DFT results

[r²SCAN] rock salt KBr (space group Fm-3m, no. 225), uniaxial ε_[111] = +3%, ε_⊥ = 0: energy difference ΔE with respect to the unstrained lattice = 1.380 meV atom⁻¹, axial stress under uniaxial loading (tensile positive) = 0.686 GPa
[GGA-PBEsol] MgPb3Se2Te2 (space group R3m, no. 160): calculated bandgap energy = 0.41 eV